| formula | symmetry | system | measured | theory | remark | result |
|---|---|---|---|---|---|---|
| AgSn4 | Ccce | - | - | DFT (LDA) | - | DOS near EF (about ±0.4 eV) 0.442 states/eV per atom |
| Nb5S2 | P-1 | - | - | GFN1-xTB (tight binding) | doubtful: it relaxed to a cell whose proportions differ from the given one's by over 8% | DOS near EF (about ±0.4 eV) 2.188 states/eV per atom |
| Sc4Ru2NiGa | R-3m | - | - | HSE03 | - | DOS near EF (about ±0.4 eV) 0.416 states/eV per atom |
| NbPd12Al3 | P4/mmm | zinc incorporated on the palladium sublattice (site 2 of 5), 4.17% Zn doping | - | MS1 | - | DOS near EF (about ±0.4 eV) 0.432 states/eV per atom |
| LaPtGe3 | P2/m | aluminum incorporated on the germanium sublattice (site 2 of 3), 16.7% Al doping | - | WC | - | DOS near EF (about ±0.4 eV) 0.412 states/eV per atom |
| Ti5In2N3 | R-3m | thallium incorporated on the indium sublattice, on 1 of 8 sublattice sites | - | DFT-r2SCAN | - | DOS near EF (about ±0.4 eV) 0.514 states/eV per atom |
| Zr4Pt2NiPd | Pm | - | - | DFT-PBEsol | - | DOS near EF (about ±0.4 eV) 0.799 states/eV per atom; shear modulus (VRH average) 42.98 GPa; E_VRH 118.6 GPa; frequency of the highest optical mode at Γ in the computed cell 215.3 cm-1; enthalpy of mixing ΔH_mix from the Pmn21 end members Zr2PtPd and Zr2PtNi 1.187 meV per atom; Poisson's ratio νH in the Hill approximation 0.380 |
| CaNiRuGe2 | I-4m2 | - | - | HSE12s | - | DOS near EF (about ±0.4 eV) 0.260 states/eV per atom |
| Y2Cu4GaAl3 | P-4m2 | germanium incorporated on the gallium sublattice, on 1 of 4 sublattice sites | - | DFT-r2SCAN | - | DOS near EF (about ±0.4 eV) 0.436 states/eV per atom |
| Hf4TiV2N7 | R3m | Nb substituting for Hf (site 4 of 4), 8.33% Nb | - | DFT-PBEsol | doubtful: the cells may differ in a second way, such as a distortion that only some of them made, so their differences needn't come from the stated change | DOS near EF (about ±0.4 eV) 0.428 states/eV per atom; spin polarisation in the vicinity of the Fermi level 1.92 %; total spin moment per cell 0.310 μ_B; largest single-site spin moment (m_max) 0.724 μ_B |
| CoAg3Ti4 | C222 | - | - | DFT (LDA) | - | DOS near EF (about ±0.4 eV) 1.248 states/eV per atom |
| Mg3In | P6_3/mmc | neutral magnesium antisite on the indium site, cell size N_atoms = 24 | - | DFT (LDA) | - | DOS near EF (about ±0.4 eV) 0.401 states/eV per atom |
| Si8CGe7 | Pm | Al substituting for Si (site 3 of 8), 1 in 16 | - | DFT-HSE06 | - | DOS near EF (about ±0.4 eV) 0.110 states/eV per atom |
| Ti2Se | C2/m | - | - | DFT (LDA) | - | DOS near EF (about ±0.4 eV) 0.979 states/eV per atom |
| Ti4GaC3 MAX phase | - | - | - | WC | - | DOS near EF (about ±0.4 eV) 0.269 states/eV per atom |
| NbSn2S6 | R-3 | neutral tin antisite on the niobium site, cell size N_atoms = 36 | - | HSE06+D3(BJ) | - | DOS near EF (about ±0.4 eV) 0.201 states/eV per atom |
| V7Ru | Im-3m | neutral vanadium antisite on the ruthenium site, cell size N_atoms = 32 | - | DFT-r2SCAN | - | DOS near EF (about ±0.4 eV) 1.315 states/eV per atom |
| YRuAl11 | C2/m | strontium incorporated on the yttrium sublattice, on 1 of 4 sublattice sites | - | HISS | - | DOS near EF (about ±0.4 eV) 0.319 states/eV per atom |
| Ca2RuNiGe2 | P-4m2 | Co substituting for Ru, 1 in 4 | - | DFT-PBEsol | - | DOS near EF (about ±0.4 eV) 0.659 states/eV per atom; spin polarisation in the vicinity of the Fermi level 1.56 %; total spin moment per cell 1.049 μ_B; largest single-site spin moment (m_max) 0.750 μ_B |
| layered perovskite distrontium ruthenate | - | nitrogen incorporated on the oxygen sublattice (next to 1 Ru), on 1 of 20 sublattice sites | - | N12 | - | DOS near EF (about ±0.4 eV) 0.564 states/eV per atom |
| Cu3SbSe4 | I-42m | - | - | N12 | - | DOS near EF (about ±0.4 eV) 0.378 states/eV per atom |
| HfTiZr4N2 | C2/m | - | - | DFT-PBEsol | - | DOS near EF (about ±0.4 eV) 0.656 states/eV per atom; enthalpy of mixing ΔH_mix from the Immm end members HfZr2N and TiZr2N 9.671 meV per atom |
| Ca3Cu3Zn8 | C2/m | - | - | optB88-vdW | - | DOS near EF (about ±0.4 eV) 0.423 states/eV per atom |
| Y3Ru3Ga8 | C2/m | neutral yttrium vacancy (12-fold site), cell size N_atoms = 28 | - | DFT-HSE06 | - | DOS near EF (about ±0.4 eV) 0.428 states/eV per atom |
| Heusler Co2MnGa | Fm-3m | - | ordered moment 3 μB (L21, for Mn) | DFT-r2SCAN | - | DOS near EF (about ±0.4 eV) 0.783 states/eV per atom; spin polarisation in the vicinity of the Fermi level 10.44 %; largest single-site spin moment (m_max) 2.907 μ_B |
| Mg2Pt9Sb | P4/mmm | - | - | SOGGA | - | DOS near EF (about ±0.4 eV) 0.590 states/eV per atom |
| V3Mo5N8 | P-3m1 | - | - | vdW-DF-cx | - | DOS near EF (about ±0.4 eV) 0.491 states/eV per atom |
| Ba3Nb2S7 | I4/mmm | neutral barium vacancy (12-fold site), cell size N_atoms = 24 | - | DFT-r2SCAN | doubtful: the average over energy may be far from the value at the Fermi level itself, and can even change the other way | DOS near EF (about ±0.4 eV) 0.236 states/eV per atom |
| Pt2Cu | P3m1 | - | - | DFT-r2SCAN | - | DOS near EF (about ±0.4 eV) 0.767 states/eV per atom |
| La2IrPt3Ga4 | C222 | zinc incorporated on the gallium sublattice (site 2 of 3), on 1 of 12 sublattice sites | - | HISS | - | DOS near EF (about ±0.4 eV) 0.435 states/eV per atom |
| dicalcium cuprate | Immm | gallium incorporated on the copper sublattice, on 1 of 5 sublattice sites | - | DFT-r2SCAN | - | DOS near EF (about ±0.4 eV) 0.150 states/eV per atom |
| Pd2AgZn | Fm-3m | - | - | r2SCAN+SOC | - | DOS near EF (about ±0.4 eV) 0.221 states/eV per atom |